First-principles data

Q: What does HSE06 hybrid DFT give for wz-Ga0.75Sc0.25N with a cation-site In concentration of 12.5% (no applied stress, one SQS realization with cell contents Ga30Sc12In6N48, uniformly poled (one domain)) (remark: not checked against measurements)?
A: The stress-form piezoelectric constant (e33) is 1.44 C/m², the stress-form piezoelectric constant (e31) is -0.50 C/m², the stress-form piezoelectric constant (e15) is -0.27 C/m² and the e31,f is -1.15 C/m².

Q: What does r2SCAN+rVV10 give for the reaction AlMe3 → AlMe2* + Me* (dissociative adsorption) on bare α-Al2O3(0001) (1.37 nm² cell) (remark: not checked against measurements)?
A: The E(pre-reaction complex) − E(surface) − E(gas-phase reactant) is -4.04 eV and the reaction energy (from the separated reactants to the product, at the best site found) is -4.13 eV.

Task: estimate the RPBE on r2SCAN+rVV10 geometries result for one Ir atom on free-standing graphene with a single C vacancy (remark: the same calculation in r2SCAN+rVV10 missed its lab check).
Answer: binding energy at the most stable site, relative to the free atom (positive = bound) 8.46 eV, ETS (through-sheet penetration, free atom = 0) -4.82 eV, energy of the lowest-energy site referenced to the adatom on the pristine sheet -7.81 eV and energy difference between the penetration transition state and an adatom on the pristine sheet, positive if the transition state is higher -4.17 eV

Task: estimate the r2SCAN meta-GGA result for β-Ga2O3 (C2/m) with Zr on 8.33% of the Ga sites (3.2×10²¹ cm⁻³) (periodic array of neutral dopants, site beside 6 O, at the undoped r2SCAN lattice, no spin-orbit coupling) (remark: the same calculation in HSE06 missed its lab check; the mass is rough, as the band is strongly mixed).
Answer: m*_opt (electrons) 0.747 m_0 and bare free-carrier plasmon energy 2.42 eV

Task: estimate the ωB97M-V//ωB97X-D3(BJ) result for gaseous Ru(CH3C(CH2)CHC(CH2)CH2)(dmpd) (dmpd: 2,4-dimethylpentadienyl).
Answer: ground-state spin multiplicity 2

Q: What does PBE0-D3(BJ)//ωB97X-D3(BJ) give for the electron-attachment-induced fragmentation of vapor-phase HfOBr into HfBr⁻ and neutral O (remark: not checked against measurements)?
A: The thermodynamic threshold energy at 0 K is 6.88 eV.

Q: What does r2SCAN meta-GGA give for Be-Zr co-doped wurtzite AlN with 8.33% Be and 8.33% Zr on the cation sites (stress-free, Al40Be4Zr4N48 SQS supercell, one configuration) (remark: the same calculation in r2SCAN+rVV10 missed its lab check)?
A: The high-frequency dielectric constant perpendicular to the c axis is 4.60 and the optical dielectric constant along the c-axis is 4.86.

Q: What does r2SCAN+rVV10 give for the etch step (*Si)SiHF2 + HF(g) → *SiH + SiHF3(g) (HF breaking the last Si-Si back bond) on Si(111):H with one H per top Si (1.15 nm² slab cell)?
A: The bond length of the newly formed Si–H bond in the product state is 1.50 Å.

Q: What does r2SCAN meta-GGA give for a Ga atom (neighbours O at 1.83, 1.84, 1.85 and 1.91 Å; H at 1.94 Å; nearest metal Zn at 2.90 Å; 1.94 Å from the defect) at interstitial H (charge 0; as H on metal; nearest metals Zn at 1.9 Å, Ga at 1.9 Å, Ga at 2.2 Å, Ga at 2.9 Å and Zn at 2.9 Å) in non-crystalline Ga-Zn oxide of metal composition Ga:Zn = 5:1 (remark: a learned potential made the glass; this method's Ga and In couplings were 30 to 70% too small in two measured radicals; the isotropic part lacks core polarization; this form is never the stable one in HSE06)?
A: The isotropic hyperfine coupling a_iso of gallium-69 is -77.3 MHz, the ⁶⁹Ga hyperfine tensor eigenvalue closest to zero is -60.0 MHz, the intermediate-magnitude principal value of the ⁶⁹Ga hyperfine tensor is -84.0 MHz and the gallium-69 principal hyperfine parameter A of largest magnitude is -87.8 MHz.

Task: estimate the HSE06 on r2SCAN geometries result for an O atom (bonded to 1 In and 3 Zn at 1.99 to 2.11 Å) in a-In–Ga–Zn–O with cation ratio In:Ga:Zn = 5:1:6 (quenched sample no. 4, free of defects) (remark: such values missed their lab check; a learned potential made the glass).
Answer: ¹⁷O quadrupolar coupling constant C_Q -2.62 MHz

Task: estimate the rev-vdW-DF2 result for Hf_ad on free-standing ML 2H-WSe2 (remark: the same atoms are lower as another defect; not checked against measurements).
Answer: binding energy of the free neutral atom to the sheet (positive if bound) 1.63 eV

Q: What does r2SCAN+rVV10 give for one HCl molecule in CH2-bridged OSG (SiCOH) with CH2 at 25% of the bridging sites (modeled as Si32C16O48H32) (min.-energy site, 1 cell, d(center–nearest atom) = 2.78 Å in pristine glass, min. contact d(H···O) = 1.92 Å) (remark: not checked against measurements; the glass is a bond-switching model)?
A: The E_sol (vs. free gas, < 0 if bound) is -0.51 eV and the ZPE correction to the solution energy is 0.05 eV.

Task: estimate the ωB97X-D3(BJ) result for the gas-phase HfCl4 + SiHCl3 silylation product complex before separation into Hf(SiCl3)Cl3 and HCl (calculated as a singlet).
Answer: S_rel (298 K, 1 bar, separated reactants as zero) -140.8 J/(mol K), Hf···Cl separation in the additional bonding contact between the reactants 2.72 Å, Mayer bond order of the extra hafnium–chlorine bond connecting the two reactant fragments 0.39 and Hirshfeld charge of the first reactant fragment -0.05 e

Task: estimate the r2SCAN on r2SCAN+rVV10 geometries result for a nonpolar o-phase (Pbcn) Hf0.5Zr0.5O2 (001) film with 4 layers of metal ions and vacuum on both sides (bare slab with cations ordered in alternating Hf and Zr planes, Miller indices for a 5.0 × 5.7 × 5.2 Å cell) (remark: not checked against measurements).
Answer: E_surf (mean of both faces) 1.70 J/m², energy with respect to the bulk monoclinic (P21/c) phase 857.0 meV per cation, energy of the uncleaved crystal above the bulk monoclinic phase (space group P21/c) 107.5 meV per cation and abs(E_vac(top face) − E_vac(bottom face)) 0.00 eV

Task: estimate the r2SCAN+rVV10 on rescaled rev-vdW-DF2 geometries result for N-doped Ru(10-10) (one substitutional N in the topmost layer) (off-site relaxation of N) (remark: the same calculation in rev-vdW-DF2 missed its lab check on pure metals; metastable, as the impurity lies lower away from the site).
Answer: energy change on replacing one ruthenium atom with nitrogen drawn from gaseous NH3 less 3/2 H2, the removed atom going to solid ruthenium 1.66 eV and segregation energy relative to the equivalent site 4.6 Å below the surface (negative if this site is favored) -2.61 eV

Q: What does HSE06 hybrid DFT give for a H_i-H_i pair in monoclinic ZrO2 (charge +1, spin 1/2, about C1 symmetry, nucleus: Zr with 7 O at 2.07 to 2.27 Å, 3.25 Å from the atom with the most spin) (remark: hardly checked against measurements for such a metal; this charge is never the stable one; the orbital term is left out, and may be large; the isotropic part lacks core polarization)?
A: The axial hyperfine parameter b of ⁹¹Zr (defined by A∥ = a + 2b) is -5.68 MHz.

Q: What does ωB97M-V//ωB97X-D3(BJ) give for gaseous Fe(allyl)⁺ (triplet, cation of: (allyl)iron) (remark: a ground state's spin is unsure; spin-contaminated)?
A: The electronic energy of the quintet relative to the triplet is 0.12 eV.

Task: estimate the r2SCAN-D4//ωB97X-D3(BJ) result for the gas-phase reaction HfI4 + Si(OCH3)(OSiH3)3 → Hf(OSi(OSiH3)3)I3 + CH3I (second reactant: a molecular model of a methoxy group; surface modeled: silica) (remark: not checked against measurements; another of the model's groups binds in the highest saddle, which may lie too low).
Answer: enthalpic barrier at 298 K from infinitely separated reactants along the singlet reaction path 114.3 kJ/mol

Task: estimate the LC-ωPBE-D3(BJ)/SMD//B3LYP-D4 result for the aqueous cleavage of the Si-C bond of Si(OH)3-CH2OH (a cluster model of a low-k film, as made or after a plasma) by water (+3 explicit H2O, pure H2O, associative) (remark: this method missed its lab check; the change with temperature is unreliable).
Answer: log10 of the per-bond transition state theory rate in s⁻¹ at 80 °C in pure H2O -15.6 and log10 of the per-bond transition state theory rate in s⁻¹ at 160 °C in pure H2O -12.0

Task: estimate the RPBE//rev-vdW-DF2 result for the surface reaction CH2CHCHCCH2_ads → CH2CCHCCH2_ads + H_ads on NiSi(010) terminated by both Ni and Si atoms (axis convention b < a < c) (remark: only an estimate, as no saddle converged).
Answer: reaction barrier measured from the adsorbed reactant 1.06 eV and ETS − E(gas-phase reactant) -0.87 eV

Q: What does DFT (PBEsol) give for Mo [#229] (under equibiaxial tensile strain in the (111) plane, relaxed along the normal) (remark: not checked against measurements; in r2SCAN an instability sets in before the peak)?
A: The ideal biaxial strength (first maximum of the true stress) is 40.6 GPa and the biaxial engineering strain at peak stress is 20 %.

Q: What does DFT (PBEsol) give for Hf-doped rutile TiO2 (1 Hf replacing Ti in 8 formula units) ((110) epitaxial film at a biaxial misfit strain of -2%, C2/m phase) (remark: not checked against measurements; for one orientation of the dopants)?
A: The lowest zone-centre optical mode frequency (24-atom cell, LO–TO splitting neglected) is 42 cm-1 and the ω_max(Γ) (optical modes, 24-atom cell, no LO-TO splitting) is 851 cm-1.

Q: What does HSE06 at r2SCAN's lattice give for a C_O-W_Hf pair in m-HfO2 (q = -2, 4-coordinate O site, point group C1)?
A: The C–W bond length at the defect is 2.035 Å.

Task: estimate the RPBE//rev-vdW-DF2 result for α-MoSi2 [#139].
Answer: harmonic formation enthalpy at 298 K -0.466 eV atom⁻¹

Q: What does RPBE + dilute-defect thermodynamics give for Al_Ni–Ni_i defect pair in Ni5Al3 [#65] (lowest-lying variant of this type identified, unit cell with a shorter than b) (remark: not checked against measurements)?
A: The apparent defect formation energy at 300 °C, stoichiometric composition is 3.60 eV, the Arrhenius formation energy at 300 °C in Al-rich material (0.2 at.% excess Al) is 3.34 eV and the Arrhenius formation energy at 300 °C in Ni-rich material (0.2 at.% excess Ni) is 3.86 eV.

Q: What does HSE06 hybrid DFT give for the point defect As_N in β-Si3N4 [#176] (N(6h) site, +2 charge state, off-center As resembling an interstitial-vacancy pair)?
A: The As–Si distance for the 3rd nearest Si atom among the neighbors of As and of its initial site is 2.76 Å and the As–Si stretching force constant for the 3rd nearest Si among the neighbors of As and of its initial site is 4.2 eV/Å².

Q: What does r2SCAN meta-GGA give for an In atom (bonded to 5 O; to 6 O without the defect; 2.55 Å from the defect) at interstitial H (charge -1; as a hydroxyl; nearest metals In at 2.5 Å, Zn at 2.6 Å, In at 2.8 Å, Zn at 2.8 Å and Zn at 2.8 Å) in low-density amorphous InGaZnO4 (4.75 g/cm³) (remark: not checked against measurements; a learned potential made the glass; metals trap two of the electrons, and in HSE06 such forms are almost never as stable as charge +1; includes a lasting rearrangement of the glass; without the cell's charged background, about 0.2 eV higher per unit of positive charge; with the core hole its sign may differ)?
A: The initial-state ΔBE(In 1s) vs. the In mean in the defect-free film is 0.25 eV and the defect-induced initial-state shift in the In 1s binding energy of the same atom is 0.50 eV.

Task: estimate the r2SCAN+rVV10//rev-vdW-DF2 result for the reaction dmap* + CH3OH* → Hdmap* + CH3O* on Ni(111) (Hdmap: 1-dimethylamino-2-propanol, dmap: 1-dimethylamino-2-propoxide) (remark: the same calculation in rev-vdW-DF2 missed its lab check).
Answer: activation barrier from reactants adsorbed at infinite separation 0.57 eV

Task: estimate the RPBE on r2SCAN geometries result for the point defect Mo_W in WC [#187] (chemical potentials bounded by the elemental phases or spontaneous vacancy formation, competing compounds not considered) (remark: not checked against measurements).
Answer: solution energy of Mo under W-rich conditions, relative to bulk Mo 0.04 eV and solution energy of Mo under C-rich conditions, relative to bulk Mo -0.36 eV

Task: estimate the r2SCAN with semicore states result for an O atom (bonded to 3 In at 2.12 to 2.17 Å) in a-In2O3 (quenched sample no. 3, free of defects) (remark: such values missed their lab check; a learned potential made the glass).
Answer: ¹⁷O quadrupolar coupling constant C_Q 4.06 MHz

Q: What does RPBE-D3//r2SCAN+rVV10 give for tBuCOOH adsorbed on amorphous SiO2 with 4.1 F per nm² (associative (non-dissociative) adsorption at 0.69 nm⁻²) (remark: not checked against measurements; one small patch, and a learned potential made the glass; the surface is metastable, as it has a lower form)?
A: The E_ads (negative for stable adsorption) is -0.51 eV.

Q: What does LAK + Boltzmann transport with a constant mean free path give for RhBi2 [#14] (r²SCAN meta-GGA geometry, axes labelled c, a, b from longest to shortest) (remark: not checked against measurements)?
A: The transverse orbital magnetoresistance ratio averaged over three axes for field times mean free path of 100 T nm is 2.7 %, the transverse orbital magnetoresistance ratio averaged over three axes for field times mean free path of 1000 T nm is 120 %, the orbital Δρ/ρ (B ∥ I, three-axis average, Bℓ = 100 T nm) is 0.97 % and the orbital Δρ/ρ (B ∥ I, three-axis average, Bℓ = 1000 T nm) is 18 %.